Calculated properties

β-Si3N4(10-10) with 4.5 NH2 and 4.5 NH per nm², etch step (*N)2SiF2 + HF(g) + HF(g) → (*N)SiF3 + *NH + HF(g) (HF breaking the Si-N back bond, with a second HF as the proton's relay; once the site has reacted with 1 HF), 1.32 nm² cell by r2SCAN+rVV10 → Si-F distance at the transition state (a bond that the reaction forms) 2.17 Å, F-H distance at the transition state (a bond that the reaction forms) 1.05 Å, N-H distance at the transition state (a bond that the reaction forms) 1.04 Å, F-H distance at the TS (shorter of the two bonds cleaved) 1.24 Å, F-H bond length at the saddle point, longer of two broken bonds 1.95 Å, silicon–nitrogen separation in the transition state for the bond that breaks 1.87 Å